Computed values

compound & symmetry & case & theory & distance from Cl to its nearest atom (in the bulk, charge +3) [Å] & Löwdin charge of Cl (in the bulk, charge +3) [e] \\
\hline
SiC & P63mc & Cl on C's site at the Si core of the Frank partial of vacancy type, 4H polytype, Burgers vector 1/4[0001], line along ⟨11-20⟩, fault plane (0001), lowest core structure found, one defect per 12.3 Å of line & r²SCAN & 2.28 & 0.12 \\